Within CHGNet 0.3.0 (machine-learned potential), Ca2AuAs (space group Fm-3m) (+3% biaxial strain in the (110) plane) (remark: without LO-TO splitting) is found to have an ω_max(Γ) of 147 cm⁻¹.
Ag2CoSi2O6 (space group Fdd2) was studied in PBE+U, where its formation enthalpy equals -2.07 eV atom⁻¹.